Computed values

With rev-vdW-DF2, we obtain for the reaction CH3C(C)CHC(C)CH3* + O* → CH3C(C)CHC(C)CH2* + OH* on the Ru(0001) surface (remark: not checked against measurements) a reaction energy with each species adsorbed separately of 0.82 eV.
Calculations on H transfer to the surface, BH2OC(CH3)(CHC(CH3)(O))* → BHOC(CH3)(CHC(CH3)(O))* + H*, on Cu(111) with rev-vdW-DF2 (remark: not checked against measurements) yield a reaction energy with each species adsorbed separately of 0.29 eV.
With RPBE//rev-vdW-DF2, we obtain for the reaction N2H4* + Cl* → NH2NH* + HCl* on Mo(110) (remark: not checked against measurements) a reaction energy with each species adsorbed separately of 1.15 eV.
Calculations on the reaction N-H* + RuCpEt(CO)2 → N-RuEt(CO)2* + CpH (RuCpEt(CO)2 = dicarbonyl(cyclopentadienyl)(ethyl)ruthenium) at a full inhibitor layer of acetylacetone (enol) (bound by Hacac + NH2* → C5H7O2* + NH3; 3.4 per nm²), less one molecule per cell, on amorphous Si3N4 with 4.3 NH2 and 4.3 NH per nm² (1.16 nm² cell) with r²SCAN+rVV10 (remark: not checked against measurements; its edge-sharing tetrahedra may be unusually reactive; one patch of a glass that a learned potential made; the slab has a lower form) yield a reaction energy from the separated reactants to the adsorbed products of 1.38 eV.
Calculations on the reaction Hf(OtBu)4 → Hf(OtBu)3* + OtBu* (Hf(OtBu)4 = tetrakis(tert-butoxo)hafnium) on amorphous HfO2 with 6.7 OH per nm² (2.39 nm² cell) with optB88-vdW//r²SCAN+rVV10 (remark: not checked against measurements; one patch of a glass that a learned potential made) yield a reaction energy with the products still adsorbed and the surface annealed, referenced to the separated reactants of -1.93 eV.
Calculations on the reaction O-H* + Hf(NMe2)4 → O-Hf(NMe2)3* + HNMe2 (Hf(NMe2)4 = tetrakis(dimethylamido)hafnium) at a full inhibitor layer of butyltrihydroxysilane (bound by Si(nBu)(OH)3 + H* → SiC4H11O2* + H2O; 2.8 per nm²), less one molecule per cell, on a-SiO2 slab with 4.1 surface OH per nm² (1.45 nm² cell) with HSE06-D3(BJ)//r²SCAN+rVV10 (remark: not checked against measurements; one patch of a glass that a learned potential made; the slab has a lower form) yield a reaction energy from the separated reactants to the adsorbed products of -2.54 eV and a ΔE, separated reactants → separated products of -1.91 eV.
With rev-vdW-DF2, we obtain for the reaction Rh(MeCp)* + O* → Rh(cyclo[C(CH2)CHCHCHCH])* + OH* on Rh(111) (remark: this method puts whole depositions too far uphill) a reaction energy with each species adsorbed separately of 0.04 eV.
With optB88-vdW//rev-vdW-DF2, we obtain for CCCCC* → CCC* + C2* on Al/Ir-terminated IrAl(110) (remark: not checked against measurements) a reaction energy with each species adsorbed separately of -0.07 eV.
Calculations on the reaction Mg (adatom) + Ga (top layer) → Mg (top layer) + Ga (adatom) (an adatom's exchange into the top layer) on clean GaSb (110) facet (1.58 nm² cell) with RPBE//r²SCAN+rVV10 (remark: not checked against measurements) yield a Δ_rE of 0.18 eV and a reaction energy for forming the product at the most favourable site found of 0.07 eV.
With rev-vdW-DF2, we obtain for *CCHO → *CCO + *H over Ir(211) (remark: not checked against measurements) a reaction energy with each species adsorbed separately of -0.20 eV.
Calculations on the reaction NiCp2* + H* → Ni(Cp)* + CpH* on Si-terminated NiSi2(111) with rev-vdW-DF2 (remark: this method puts whole depositions too far uphill) yield a reaction energy with each species adsorbed separately of -2.23 eV.
Calculations on the reaction TiCpCl* → TiCl* + (Cp)* on Si-terminated C54-TiSi2(111) with r²SCAN+rVV10//rev-vdW-DF2 (remark: this method puts whole depositions too far uphill; the surface itself rearranges) yield a reaction energy with each species adsorbed separately of 0.75 eV.
With optB88-vdW//r²SCAN+rVV10, we obtain for the reaction EtI → I* + C2H5* (EtI = iodoethane) on a-Al2O3 slab with 7.2 surface OH per nm² (1.11 nm² cell) (remark: not checked against measurements; one patch of a glass that a learned potential made; other bonds change too; the slab has a lower form) a reaction energy with the products still adsorbed and the surface annealed, referenced to the separated reactants of -0.22 eV.
With r²SCAN+rVV10//rev-vdW-DF2, we obtain for the reaction CH2CC* → CHCC* + H* on Al/Ni-terminated NiAl(110) (remark: not checked against measurements) a reaction energy with each species adsorbed separately of 0.28 eV.
Calculations on the transformation of surface-bound Mo(NH3)I into surface-bound Mo(NH2)(HI) on the Mo/N-terminated (001) facet of β-phase Mo2N with r²SCAN+rVV10//rev-vdW-DF2 (remark: this method puts whole depositions too far uphill) yield a reaction energy with each species adsorbed separately of 1.59 eV.
Calculations on *CH2N → *CH2 + *N on Mo3Si(110) (Si-terminated) with r²SCAN+rVV10//rev-vdW-DF2 (remark: not checked against measurements) yield a reaction energy with each species adsorbed separately of 0.40 eV.
With r²SCAN+rVV10//rev-vdW-DF2, we obtain for the reaction CoI* → Co* + I* on Al/Co-terminated CoAl(110) (remark: this method puts whole depositions too far uphill; the energy of spin polarization is rev-vdW-DF2's; the program warned about an electronic state; the slab's lower magnetic state isn't used) a reaction energy with each species adsorbed separately of -0.22 eV.
With rev-vdW-DF2, we obtain for the decomposition of adsorbed W(N(CH3)2)2 to adsorbed W(N(CH3)2) and adsorbed N(CH3)2 on the (110) surface of tungsten (remark: this method puts whole depositions too far uphill) a reaction energy with each species adsorbed separately of 0.87 eV.
Calculations on the surface reaction CH3CHCH2_ads → CH3CHCH_ads + H_ads on Al3Sc(111), Al/Sc termination with rev-vdW-DF2 (remark: not checked against measurements) yield a reaction energy with each species adsorbed separately of 0.09 eV.